compound & system & theory & remark & result \\
\hline
Si(110) covered with hydrogen except at the reacting site & band of the Ge-Si stretch of SiH2 bonded to Cl and Ge (one mode per cell) at the reacting site after the step SiH2Cl2(g) → SiH2Cl* + Cl* (at two bonded surface atoms (bare Si and bare Ge)), supercell cross-section 1.3 nm² & r2SCAN+rVV10 & the product may have lower forms & ⟨d⟩ of the stretching bonds 2.401 angstrom; Cartesian IFC between the bonded atoms in the bond direction 7.7 eV/Å² \\
adsorbate-free Ir(111) & band of the symmetric C-H stretch of CH3 bonded to Al and Ir (one mode per cell) at the reacting site before the step Cl* + AlMe2* → AlMe2Cl (earlier: AlMe2Cl monomer dissociates at its bond to Cl), supercell cross-section 1.0 nm² & rev-vdW-DF2 & - & ⟨d⟩ of the stretching bonds 1.108 angstrom \\
α-cristobalite SiO2(101) with 4.9 single silanols per nm² & band of the antisymmetric C-H stretch of CH3 bonded to Si (6 modes per cell) at the reacting site before the step O-SiMe3* + InMe3 → O-InMe2* + SiMe4 (earlier: SiMe3(NMe2) binds at O-H and loses NMe2 as HNMe2), 1.6 nm² cell & r2SCAN+rVV10 & - & ⟨d⟩ of the stretching bonds 1.095 angstrom; Cartesian IFC between the bonded atoms in the bond direction 30.0 eV/Å² \\
(0001) surface of β-Si₃N₄ bearing 6.0 NH₂ and 6.0 NH per square nanometer & band of the symmetric C-H stretch of CH2 bonded to two C (one mode per cell) at the reacting site after the step N-H* + Ru(EtCp)(dmpd) → N-Ru(EtCp)* + Hdmpd (dmpd = 2,4-dimethylpentadienyl), supercell cross-section 1.5 nm² & rev-vdW-DF2 & the product may have lower forms & ⟨d⟩ of the stretching bonds 1.108 angstrom \\
bare Mo(110) & band of the antisymmetric Mo-C stretch of C bonded to Co, three Mo and O (mixed with the Co-C stretch of C bonded to Co, three Mo and O; the lower in wavenumber of 2 such; one mode per cell) at the reacting site after the step CoCp(CO)2 → Co(C5H5)(CO)* + CO*, 1.1 nm² cell & PBEsol & the product may have lower forms & ⟨d⟩ of the stretching bonds 2.216 angstrom \\
adsorbate-free Rh(111) & band of the Mo-O stretch of O bonded to Mo (one mode per cell) at the reacting site after the step MoO2Cl* → MoO2* + Cl* (earlier: MoO2Cl2 dissociates at its bond to Cl), supercell cross-section 1.0 nm² & PBEsol & the product may have lower forms & ⟨d⟩ of the stretching bonds 1.698 angstrom \\
zincblende ZnS(110) surface with one H₂S adsorbed per surface Zn atom and 1/3 of the molecules dissociated to SH + H & band of the S-H stretch of hydrogen-bonded SH2 bonded to Zn (the lower in wavenumber of 2 such; one mode per cell) at the reacting site before the step S-H* + HfCl4 → S-HfCl3* + HCl, supercell cross-section 1.2 nm² & r2SCAN+rVV10 & - & ⟨d⟩ of the stretching bonds 1.390 angstrom; Cartesian IFC between the bonded atoms in the bond direction 16.7 eV/Å²; hydrogen-bonding distance r(H···S) 2.25 angstrom \\
hydroxylated α-Al₂O₃(0001) surface with 15.3 bridging OH groups per nm² & band of the Hf-O stretch of O bonded to C and Hf (mixed with the motion of the slab's own bonds; skeletal bend at Al bonded to six O; 2 modes per cell) at the reacting site after the step O-H* + Hf(OMe)4 → O-Hf(OMe)3* + MeOH, supercell cross-section 1.4 nm² & r2SCAN+rVV10 & the product may have lower forms & ⟨d⟩ of the stretching bonds 1.999 angstrom; Cartesian IFC between the bonded atoms in the bond direction 13.6 eV/Å² \\
amorphous InGaZnO₄ with 6.9 OH/nm² & band of the O-H stretch of OH bonded to two Zn (one mode per cell) at the reacting site before the step O-H* + MoO2Cl2 → O-MoO2Cl* + HCl, supercell cross-section 1.2 nm² & r2SCAN+rVV10 & one small patch, and a learned potential made the glass & ⟨d⟩ of the stretching bonds 0.965 angstrom; Cartesian IFC between the bonded atoms in the bond direction 48.8 eV/Å² \\
adsorbate-free Co(0001) & band of the symmetric Co-Mo stretch of Mo bonded to Cl, four Co and two O (mixed with the motion of the slab's own bonds; one mode per cell) at the reacting site after the step MoO2Cl2 → MoO2Cl* + Cl*, supercell cross-section 0.8 nm² & PBEsol & the product may have lower forms & ⟨d⟩ of the stretching bonds 2.287 angstrom \\
hydroxylated m-HfO₂(1̄11) surface (OH coverage: 2.3 nm⁻² terminal, 2.3 nm⁻² bridging) & band of the O-H stretch of OH bonded to Hf and Ru (one mode per cell) at the reacting site after the step O-H* + Ru(EtCp)(dmpd) → O-Ru(EtCp)* + Hdmpd (dmpd = 2,4-dimethylpentadienyl), supercell cross-section 1.3 nm² & r2SCAN+rVV10 & the product may have lower forms & ⟨d⟩ of the stretching bonds 0.959 angstrom; Cartesian IFC between the bonded atoms in the bond direction 50.3 eV/Å² \\
adsorbate-free Ru(0001) & band of the C-C stretch of CH3 bonded to C (2 modes per cell) at the reacting site after the step ZnEt2 → ZnEt* + Et*, supercell cross-section 1.0 nm² & PBEsol & the product may have lower forms & ⟨d⟩ of the stretching bonds 1.527 angstrom \\